Relaxed structures from a DFT study of the reaction O-H* + O-In(OH)2* → (O)2In(OH)* + H2O (condensation; following O-H* + InMe3 → O-InMe2* + CH4 and then O-InMe2* + H2O → O-InMe(OH)* + CH4 and then O-InMe(OH)* + H2O → O-In(OH)2* + CH4; the grafted In is bonded to one O and one OH of the surface) on amorphous SiO2 with 4.1 OH per nm²

They can include metastable forms, forms that only their symmetry keeps from distorting, and reference structures, such as a clean host or a free molecule. Many lattices were held, and may come from another functional. Learned potentials proposed many of the starting structures, and made any amorphous part.

A slab (1 C, 15 H, 1 In, 61 O and 29 Si atoms), relaxed in r2SCAN+rVV10 with the first 34 atoms held:
107
Lattice="12.0481 0 0 -0.1842 12.0409 0 0 0 25" pbc="T T F"
H 6.495 8.504 6
H 1.397 2.37 6.221
H 5.891 4.253 6.189
H 11.44 11.547 6.236
O 0.269 11.59 6.618
O 0.771 2.226 6.933
O 8.161 3.645 7.092
H 10.634 4.226 7.212
Si 6.606 3.958 7.436
Si 6.571 8.685 7.449
Si 0.771 0.764 7.654
O 7.192 10.182 7.744
H 2.94 4.14 7.884
Si 9.444 3.98 8.027
O 5.941 2.668 8.148
O 7.549 7.546 8.092
O 5.076 8.57 8.086
O 2.237 0.405 8.21
O 6.488 5.182 8.481
O 9.145 0.083 8.704
O 11.695 0.874 8.784
O 9.067 5.368 8.81
O 3.884 10.753 8.875
O 9.703 2.679 8.951
Si 7.654 6.183 8.968
Si 7.948 10.878 9
Si 3.326 0.06 9.346
Si 10.2 1.178 9.301
Si 4.285 9.267 9.312
O 8.806 9.659 9.647
O 2.968 8.441 9.835
O 6.863 11.426 10.101
O 5.329 9.28 10.562
O 2.308 11.819 10.685
Si 3.024 4.295 9.324
O 3.032 5.891 9.443
O 4.471 1.163 9.66
Si 5.366 2.514 9.667
O 4.388 3.747 9.993
O 1.814 3.583 10.142
O 7.316 6.416 10.535
Si 2.858 7.014 10.56
O 6.531 2.619 10.801
O 10.352 1.098 10.904
O 1.407 6.765 11.241
Si 9.185 9.474 11.223
O 11.73 3.285 11.531
O 10.663 10.006 11.537
O 4.134 7.024 11.574
Si 1.3 3.306 11.653
O 8.994 7.958 11.709
Si 7.099 11.496 11.707
O 9.036 3.191 11.766
Si 10.448 2.379 11.897
Si 4.959 8.398 11.911
O 7.97 0.865 12.037
Si 7.606 2.437 12.004
Si 7.651 7.077 11.966
Si 2.002 0.267 12.142
O 8.162 10.359 12.111
O 1.935 1.906 12.221
O 0.327 11.771 12.378
O 6.404 7.995 12.492
O 1.7 4.562 12.633
Si 1.17 6.115 12.713
O 5.85 11.347 12.726
O 3.967 9.255 12.849
Si 11.414 10.575 12.849
O 7.935 6.041 13.165
O 11.706 6.129 13.291
O 2.746 11.609 13.277
O 10.724 1.866 13.401
O 0.186 9.309 13.425
O 7.111 2.773 13.506
O 1.961 7.168 13.677
O 10.383 11.27 13.923
Si 3.354 10.257 13.964
Si 1.151 8.412 14.384
Si 5.93 11.299 14.381
Si 10.28 0.742 14.479
H 8 10.445 14.515
Si 8.263 6.46 14.72
O 9.731 7.172 14.717
O 8.725 0.977 14.808
H 2.073 2.47 14.759
Si 11.198 6.497 14.825
Si 7.353 1.883 14.871
O 2.273 9.462 14.885
O 7.114 10.29 14.865
O 4.554 10.687 14.94
O 6.201 0.755 14.954
H 7.044 8.335 15.133
O 7.134 7.397 15.364
O 0.169 7.646 15.428
H 2.578 4.03 15.455
O 8.398 5.112 15.626
C 2.081 3.083 15.659
O 11.108 5.164 15.713
O 11.197 1.038 15.79
H 9.35 4.953 15.825
H 7.58 3.74 16.04
O 7.294 2.807 16.168
In 0.073 3.432 16.234
H 2.588 2.551 16.464
H 10.753 1.375 16.614
O 10.827 2.756 17.625
H 10.088 3.334 17.841

A slab (1 C, 15 H, 1 In, 61 O and 29 Si atoms), relaxed in r2SCAN+rVV10 with the first 34 atoms held:
107
Lattice="12.0481 0 0 -0.1842 12.0409 0 0 0 25" pbc="T T F"
H 6.495 8.504 6
H 1.397 2.37 6.221
H 5.891 4.253 6.189
H 11.44 11.547 6.236
O 0.269 11.59 6.618
O 0.771 2.226 6.933
O 8.161 3.645 7.092
H 10.634 4.226 7.212
Si 6.606 3.958 7.436
Si 6.571 8.685 7.449
Si 0.771 0.764 7.654
O 7.192 10.182 7.744
H 2.94 4.14 7.884
Si 9.444 3.98 8.027
O 5.941 2.668 8.148
O 7.549 7.546 8.092
O 5.076 8.57 8.086
O 2.237 0.405 8.21
O 6.488 5.182 8.481
O 9.145 0.083 8.704
O 11.695 0.874 8.784
O 9.067 5.368 8.81
O 3.884 10.753 8.875
O 9.703 2.679 8.951
Si 7.654 6.183 8.968
Si 7.948 10.878 9
Si 3.326 0.06 9.346
Si 10.2 1.178 9.301
Si 4.285 9.267 9.312
O 8.806 9.659 9.647
O 2.968 8.441 9.835
O 6.863 11.426 10.101
O 5.329 9.28 10.562
O 2.308 11.819 10.685
Si 3.021 4.298 9.327
O 3.025 5.894 9.453
O 4.471 1.165 9.663
Si 5.365 2.517 9.668
O 4.387 3.75 9.991
O 1.814 3.589 10.151
O 7.331 6.404 10.544
Si 2.851 7.018 10.57
O 6.531 2.636 10.805
O 10.358 1.091 10.902
Si 9.187 9.473 11.22
O 1.405 6.769 11.26
O 11.737 3.272 11.546
O 10.677 9.987 11.5
O 4.127 7.032 11.584
O 9.057 3.195 11.748
Si 1.305 3.308 11.664
O 8.997 7.959 11.721
Si 7.108 11.502 11.708
Si 10.456 2.364 11.904
Si 4.957 8.404 11.912
O 7.982 0.874 12.008
Si 7.626 2.445 11.986
Si 7.653 7.081 11.972
Si 2.002 0.274 12.137
O 8.168 10.364 12.107
O 1.95 1.912 12.227
O 0.322 11.785 12.343
O 6.404 8.001 12.479
O 1.69 4.563 12.65
Si 1.157 6.115 12.731
O 5.86 11.387 12.738
Si 11.446 10.553 12.801
O 3.983 9.271 12.86
O 7.918 6.077 13.211
O 11.69 6.149 13.3
O 0.263 9.305 13.342
O 2.734 11.613 13.278
O 10.712 1.839 13.408
O 7.177 2.776 13.508
O 1.964 7.147 13.706
O 10.417 11.209 13.888
Si 3.353 10.269 13.968
Si 1.158 8.417 14.373
Si 5.916 11.369 14.392
Si 10.319 0.671 14.465
O 8.735 0.838 14.749
Si 8.174 6.589 14.749
Si 7.45 1.859 14.846
H 2.182 2.366 14.812
O 9.719 7.045 14.83
H 8.013 10.743 14.781
Si 11.227 6.467 14.867
O 2.284 9.461 14.889
O 7.121 10.397 14.907
O 4.546 10.736 14.939
O 6.209 0.826 14.97
H 7.187 8.67 15.058
O 7.176 7.721 15.283
O 0.132 7.713 15.406
H 2.74 3.892 15.542
C 2.195 2.965 15.722
O 11.216 0.9 15.784
O 11.331 5.168 15.765
O 7.853 5.347 15.779
H 7.715 3.753 15.949
O 7.611 2.79 16.132
In 0.192 3.423 16.236
H 2.654 2.396 16.529
H 7.344 5.674 16.529
H 10.83 1.395 16.573
O 10.853 2.699 17.518
H 10.047 3.229 17.514

A slab (1 C, 15 H, 1 In, 61 O and 29 Si atoms), relaxed in r2SCAN+rVV10 with the first 34 atoms held:
107
Lattice="12.0481 0 0 -0.1842 12.0409 0 0 0 25" pbc="T T F"
H 6.495 8.504 6
H 1.397 2.37 6.221
H 5.891 4.253 6.189
H 11.44 11.547 6.236
O 0.269 11.59 6.618
O 0.771 2.226 6.933
O 8.161 3.645 7.092
H 10.634 4.226 7.212
Si 6.606 3.958 7.436
Si 6.571 8.685 7.449
Si 0.771 0.764 7.654
O 7.192 10.182 7.744
H 2.94 4.14 7.884
Si 9.444 3.98 8.027
O 5.941 2.668 8.148
O 7.549 7.546 8.092
O 5.076 8.57 8.086
O 2.237 0.405 8.21
O 6.488 5.182 8.481
O 9.145 0.083 8.704
O 11.695 0.874 8.784
O 9.067 5.368 8.81
O 3.884 10.753 8.875
O 9.703 2.679 8.951
Si 7.654 6.183 8.968
Si 7.948 10.878 9
Si 3.326 0.06 9.346
Si 10.2 1.178 9.301
Si 4.285 9.267 9.312
O 8.806 9.659 9.647
O 2.968 8.441 9.835
O 6.863 11.426 10.101
O 5.329 9.28 10.562
O 2.308 11.819 10.685
Si 3.025 4.295 9.324
O 3.032 5.892 9.442
O 4.471 1.164 9.66
Si 5.366 2.514 9.668
O 4.389 3.748 9.992
O 1.816 3.584 10.143
O 7.316 6.417 10.534
Si 2.858 7.014 10.56
O 6.531 2.617 10.803
O 10.35 1.099 10.903
O 1.406 6.763 11.24
Si 9.184 9.474 11.223
O 11.73 3.286 11.526
O 10.66 10.009 11.541
O 4.134 7.024 11.574
Si 1.299 3.307 11.654
O 8.994 7.958 11.709
Si 7.098 11.496 11.707
O 9.035 3.191 11.764
Si 10.447 2.382 11.894
Si 4.958 8.398 11.911
O 7.969 0.864 12.04
Si 7.606 2.437 12.005
Si 7.651 7.078 11.966
Si 2.002 0.268 12.142
O 8.16 10.358 12.112
O 1.934 1.907 12.222
O 0.327 11.773 12.377
O 6.403 7.995 12.492
O 1.697 4.562 12.635
Si 1.168 6.115 12.713
O 5.848 11.347 12.724
O 3.966 9.255 12.849
Si 11.413 10.579 12.852
O 7.935 6.04 13.163
O 11.704 6.131 13.29
O 2.745 11.609 13.278
O 10.726 1.87 13.397
O 0.183 9.311 13.427
O 7.113 2.774 13.509
O 1.959 7.17 13.676
O 10.388 11.277 13.93
Si 3.352 10.257 13.964
Si 1.148 8.413 14.384
Si 5.93 11.296 14.379
Si 10.286 0.753 14.481
H 7.998 10.436 14.507
Si 8.262 6.455 14.72
O 9.729 7.17 14.718
O 8.732 0.984 14.818
H 2.134 2.555 14.802
Si 11.196 6.496 14.825
Si 7.355 1.883 14.874
O 2.272 9.462 14.884
O 7.113 10.285 14.861
O 4.553 10.686 14.939
O 6.207 0.751 14.952
H 7.037 8.324 15.134
O 7.132 7.388 15.369
O 0.167 7.646 15.428
H 2.577 4.125 15.517
O 8.397 5.104 15.621
C 2.109 3.16 15.707
O 11.109 5.163 15.712
O 11.211 1.064 15.786
H 9.348 4.942 15.82
H 7.563 3.739 16.046
O 7.283 2.804 16.173
In 0.086 3.447 16.262
H 2.624 2.639 16.513
H 10.762 1.373 16.616
O 10.838 2.77 17.647
H 10.112 3.362 17.868

A slab (1 C, 15 H, 1 In, 61 O and 29 Si atoms), relaxed in r2SCAN+rVV10 with the first 34 atoms held:
107
Lattice="12.0481 0 0 -0.1842 12.0409 0 0 0 25" pbc="T T F"
H 6.495 8.504 6
H 1.397 2.37 6.221
H 5.891 4.253 6.189
H 11.44 11.547 6.236
O 0.269 11.59 6.618
O 0.771 2.226 6.933
O 8.161 3.645 7.092
H 10.634 4.226 7.212
Si 6.606 3.958 7.436
Si 6.571 8.685 7.449
Si 0.771 0.764 7.654
O 7.192 10.182 7.744
H 2.94 4.14 7.884
Si 9.444 3.98 8.027
O 5.941 2.668 8.148
O 7.549 7.546 8.092
O 5.076 8.57 8.086
O 2.237 0.405 8.21
O 6.488 5.182 8.481
O 9.145 0.083 8.704
O 11.695 0.874 8.784
O 9.067 5.368 8.81
O 3.884 10.753 8.875
O 9.703 2.679 8.951
Si 7.654 6.183 8.968
Si 7.948 10.878 9
Si 3.326 0.06 9.346
Si 10.2 1.178 9.301
Si 4.285 9.267 9.312
O 8.806 9.659 9.647
O 2.968 8.441 9.835
O 6.863 11.426 10.101
O 5.329 9.28 10.562
O 2.308 11.819 10.685
Si 3.009 4.298 9.329
O 3.005 5.894 9.458
O 4.474 1.163 9.66
Si 5.359 2.519 9.665
O 4.382 3.752 9.989
O 1.805 3.588 10.152
O 7.323 6.42 10.537
Si 2.842 7.02 10.575
O 6.527 2.626 10.805
O 10.334 1.088 10.903
Si 9.201 9.479 11.216
O 1.4 6.79 11.279
O 11.735 3.263 11.548
O 10.68 10.015 11.499
O 4.133 7.025 11.575
Si 1.304 3.316 11.674
O 9.002 7.966 11.722
Si 7.102 11.485 11.702
O 9.045 3.181 11.751
Si 10.456 2.357 11.917
Si 4.956 8.398 11.91
Si 7.618 2.442 11.988
Si 7.658 7.086 11.963
Si 2.01 0.289 12.141
O 7.936 0.862 12.071
O 8.175 10.361 12.107
O 1.97 1.924 12.218
O 0.325 11.813 12.368
O 6.404 7.99 12.497
O 1.7 4.581 12.637
O 5.85 11.3 12.71
Si 1.167 6.128 12.753
Si 11.424 10.598 12.814
O 3.968 9.254 12.852
O 7.95 6.039 13.16
O 0.244 9.346 13.346
O 2.765 11.622 13.265
O 10.691 1.833 13.409
O 11.709 6.154 13.351
O 7.151 2.793 13.512
O 1.959 7.189 13.712
O 10.355 11.242 13.875
Si 3.354 10.27 13.956
Si 1.153 8.464 14.367
Si 5.94 11.251 14.355
Si 10.337 0.707 14.516
H 8.013 10.396 14.463
Si 8.268 6.421 14.715
Si 7.382 1.825 14.809
O 9.729 7.095 14.822
O 6.212 0.725 14.904
O 8.765 1.008 14.87
Si 11.258 6.527 14.902
O 2.277 9.5 14.889
O 7.138 10.27 14.855
O 4.566 10.671 14.939
H 7.036 8.276 15.157
O 7.139 7.341 15.396
O 0.132 7.793 15.421
O 8.387 5.044 15.608
H 7.689 4.357 15.692
O 11.248 0.808 15.819
O 11.391 5.278 15.866
O 7.188 2.804 16.12
H 11.005 1.569 16.419
H 6.359 2.667 16.588
In 10.005 4.749 17.244
O 10.265 2.735 17.281
H 9.631 2.286 17.848
H 8.744 6.841 18.341
C 9.218 5.976 18.804
H 8.48 5.422 19.383
H 10.019 6.308 19.463

A slab (13 H, 1 In, 62 O and 29 Si atoms), relaxed in r2SCAN+rVV10 with the first 34 atoms held:
105
Lattice="12.0481 0 0 -0.1842 12.0409 0 0 0 25" pbc="T T F"
H 6.495 8.504 6
H 1.397 2.37 6.221
H 5.891 4.253 6.189
H 11.44 11.547 6.236
O 0.269 11.59 6.618
O 0.771 2.226 6.933
O 8.161 3.645 7.092
H 10.634 4.226 7.212
Si 6.606 3.958 7.436
Si 6.571 8.685 7.449
Si 0.771 0.764 7.654
O 7.192 10.182 7.744
H 2.94 4.14 7.884
Si 9.444 3.98 8.027
O 5.941 2.668 8.148
O 7.549 7.546 8.092
O 5.076 8.57 8.086
O 2.237 0.405 8.21
O 6.488 5.182 8.481
O 9.145 0.083 8.704
O 11.695 0.874 8.784
O 9.067 5.368 8.81
O 3.884 10.753 8.875
O 9.703 2.679 8.951
Si 7.654 6.183 8.968
Si 7.948 10.878 9
Si 3.326 0.06 9.346
Si 10.2 1.178 9.301
Si 4.285 9.267 9.312
O 8.806 9.659 9.647
O 2.968 8.441 9.835
O 6.863 11.426 10.101
O 5.329 9.28 10.562
O 2.308 11.819 10.685
Si 3.004 4.298 9.329
O 3.005 5.894 9.457
O 4.474 1.163 9.661
Si 5.356 2.521 9.663
O 4.374 3.749 9.989
O 1.796 3.594 10.152
O 7.332 6.413 10.542
Si 2.845 7.02 10.574
O 6.532 2.646 10.788
O 10.341 1.09 10.903
Si 9.197 9.483 11.219
O 1.404 6.791 11.281
O 10.681 10.009 11.502
O 11.733 3.263 11.564
O 4.134 7.027 11.576
Si 1.302 3.315 11.676
O 8.999 7.97 11.727
Si 7.102 11.494 11.703
O 9.049 3.185 11.772
Si 10.455 2.352 11.924
Si 4.956 8.401 11.911
O 7.944 0.875 12.03
Si 7.61 2.45 11.979
Si 7.657 7.086 11.969
Si 2.014 0.29 12.14
O 8.18 10.373 12.11
O 1.969 1.923 12.217
O 0.33 11.808 12.357
O 6.404 7.992 12.492
O 1.697 4.579 12.641
O 5.856 11.328 12.722
Si 1.174 6.126 12.752
Si 11.449 10.58 12.806
O 3.972 9.261 12.853
O 7.947 6.057 13.188
O 11.708 6.165 13.339
O 0.277 9.326 13.319
O 2.762 11.624 13.267
O 10.702 1.813 13.416
O 7.115 2.788 13.491
O 1.971 7.173 13.72
O 10.413 11.214 13.906
Si 3.361 10.277 13.959
Si 1.175 8.458 14.363
Si 5.93 11.297 14.373
Si 10.306 0.676 14.497
H 8.014 10.488 14.546
Si 8.245 6.5 14.732
O 8.715 0.898 14.756
Si 7.387 1.831 14.794
O 9.729 7.137 14.824
O 6.184 0.769 14.919
Si 11.249 6.557 14.876
O 2.287 9.498 14.891
O 7.124 10.307 14.877
O 4.564 10.688 14.942
H 7.065 8.41 15.136
O 7.141 7.468 15.366
O 0.138 7.799 15.412
H 7.741 4.357 15.695
O 8.332 5.166 15.702
O 11.366 5.29 15.836
O 11.118 0.842 15.871
O 7.435 2.824 16.074
H 10.759 1.525 16.473
H 8.219 2.661 16.683
In 9.97 4.808 17.184
O 9.688 2.772 17.356
H 9.649 2.521 18.287
O 9.587 5.587 18.963
H 9.713 6.541 18.998
